Simulation summary

1. β-InSe: r²SCAN+D3(BJ)-ATM harmonic mean of the directional hole effective masses 0.237 m0; vs lab value: InSe (hexagonal): hole mass = 0.5 m_e (in the basal plane)
2. 6R-PbI2 in R-3m, rhombohedral: r²SCAN+rVV10 harmonic mean of the directional hole effective masses 0.996 m0
3. Li2GeWO6 in R-3, rhombohedral: PBE harmonic mean of the directional hole effective masses 2.282 m0, VRH shear modulus G 108.3 GPa, polycrystalline Young's modulus (Hill) 265.3 GPa, elastic tensor component C11 288.3 GPa, elastic tensor component C12 66.36 GPa
4. InAlGa2As3Sb in Cm, monoclinic: r2SCAN harmonic mean of the directional hole effective masses 0.116 m0, Γ-point frequency of the computational cell's topmost phonon branch 348.6 cm-1, formation energy referenced to the Cm phases of InGa3As3Sb and InAl3As3Sb -2.477 meV/atom
5. Cs2Ag4Cl4IBr in Pm, monoclinic: PBE (remark: doubtful) harmonic mean of the directional hole effective masses 2.031 m0
6. ScInGa2Al4O12 in Pm, monoclinic: vdW-DF-cx (remark: doubtful) harmonic mean of the directional hole effective masses 3.123 m0
7. Pb2GeSi9C12 in P3m1, trigonal: PW91 harmonic mean of the directional hole effective masses 0.663 m0
8. hexagonal MoTe2, 2D sheet, 2L: rev-vdW-DF2 (remark: doubtful) harmonic mean of the directional hole effective masses 8.391 m0
9. AgBiTeCl2 in Cmcm: PBEsol (remark: doubtful) harmonic mean of the directional hole effective masses 1.135 m0
10. WMoSe3Te in Pmc21: optB88-vdW harmonic mean of the directional hole effective masses 1.058 m0
11. BaSrH3NSe6 in P-62c, hexagonal: r2SCAN (remark: doubtful: the gap is so narrow that the bands may be inverted) harmonic mean of the directional hole effective masses 0.978 m0
12. MgCdZnTe3 in P63mc: PBEsol harmonic mean of the directional hole effective masses 0.258 m0, VRH shear modulus G 14.70 GPa, polycrystalline Young's modulus (Hill) 39.45 GPa, elastic tensor component C11 61.68 GPa, elastic tensor component C12 32.49 GPa
13. rhombohedral Bi2Te3 in R-3m: r²SCAN+D3(BJ) harmonic mean of the directional hole effective masses 0.160 m0; vs lab value: hole mass = 0.21 m_e (300 K)
14. WTeMoO9 in Amm2, orthorhombic: PBE (remark: doubtful) harmonic mean of the directional hole effective masses 1.541 m0
15. In2Sc3GaN6 in Cm: PBEsol (remark: doubtful) harmonic mean of the directional hole effective masses 2.232 m0
16. Sb8Te4SeS7 in Pm, monoclinic: LDA harmonic mean of the directional hole effective masses 0.522 m0
17. HfZrBr8 in P2: PBE+D3(BJ) (remark: doubtful) harmonic mean of the directional hole effective masses 1.298 m0
18. In3Se2S in Cm, monoclinic: PBE+D3(BJ) harmonic mean of the directional hole effective masses 0.177 m0
19. Mg3Hg3Se5S in Cm, monoclinic: AM05 harmonic mean of the directional hole effective masses 0.188 m0, formation energy referenced to the R3m phases of MgHgS2 and MgHgSe2 5.490 meV/atom
20. W2MoS5Se in Cm, monoclinic, 2D sheet, 1 layer thick: r²SCAN+D3(BJ) (remark: doubtful) harmonic mean of the directional hole effective masses 0.458 m0
21. CdMgZnO3 in P1, triclinic: r2SCAN harmonic mean of the directional hole effective masses 0.848 m0, formation energy referenced to the R3 phases of CdZn2O3 and CdMg2O3 -2.228 meV/atom
22. ScInO3 in R32, rhombohedral: PBEsol (remark: doubtful) harmonic mean of the directional hole effective masses 1.392 m0
23. CsRb3Pt2Cl12 in P-4m2, tetragonal: r2SCAN (remark: doubtful) harmonic mean of the directional hole effective masses 2.944 m0
24. Ge4S2SeTe in Pm, sheet, 2 layers: rev-vdW-DF2 harmonic mean of the directional hole effective masses 0.512 m0